Within HSEsol, Cd3S2Se [Cmc21] is found to have a calculated E_g (direct) of 1.836 eV.
SnSiO3 [R-3] (on the lattice of ZnSiO3) was studied in GW (G0W0 from HSE06) (remark: doubtful: a control may not isolate what it is meant to, or may not be quite as described), where its calculated E_g (direct) equals 2.008 eV.